Zr2CrIr2CuAl2 in P-4m2 was studied in r2SCAN meta-GGA, where its CIE L* equals 74, its redness (a*) equals 0.00, its CIE 1976 b* coordinate equals 2 and its CIELAB chroma equals 2.

Within r2SCAN meta-GGA, orthorhombic Rb-Hg compound RbHg2 in Imma is found to have a V/N of 34.7 A^3/atom.